First-principles data

Formula; Space group; System; Theory; Total energy per atom referenced to zero strain [meV/atom]; Uniaxial stress σ (positive in tension) [GPa]
RhRb3O4; No. 139; -1% axial strain in the [100] direction; PET-OMat-S (machine-learned potential); 0.393; -0.604